HSE06 hybrid DFT predicts that a nitrogen dangling bond with two Ga neighbours and one Al neighbour plus an added F atom, near the interface of Si₃N₄ grown on the polar faces of Al₀.₂₅Ga₀.₇₅N (Si₃N₄/Al₀.₂₅Ga₀.₇₅N interface 2, nitrogen-polar (000-1) orientation of the Al₀.₂₅Ga₀.₇₅N, 1.0 Å into the Al₀.₂₅Ga₀.₇₅N) (remark: one site in one model; the defect moves or rebonds away from this site; the site was built around H, so may be tight; a lower structure may be missing; the passivant doesn't stay bonded at the defect; its depth differs with its charge; not checked against measurements) has an energy gain on capture of a free F atom (positive if bound) without change of the charge state -1 of 3.16 eV, an E_b vs. free F atom (E_F = E_v + E_g/2 in Al₀.₂₅Ga₀.₇₅N, > 0 if bound) of 3.30 eV and a BE w.r.t. free F atom (positive = bound, E_F at Al₀.₂₅Ga₀.₇₅N CB edge) of 5.16 eV. HISS gives a normal Si–Si bond plus one extra F atom near the interface of SiO₂ with Si₀.₇₅Ge₀.₂₅(001) pseudomorphically strained to Si (depth in Si₀.₇₅Ge₀.₂₅ = 1.5 Å, relative to interface 1) (remark: one site in one model; the passivant doesn't stay bonded at the defect; the defect moves or rebonds away from this site; its depth differs with its charge; not checked against measurements) an energy gain on capture of a free F atom (positive if bound) without change of the charge state 0 of 4.50 eV, an E_b vs. free F atom (E_F = E_v + E_g/2 in Si₀.₇₅Ge₀.₂₅, > 0 if bound) of 4.50 eV and a BE w.r.t. free F atom (positive = bound, E_F at Si₀.₇₅Ge₀.₂₅ CB edge) of 4.68 eV.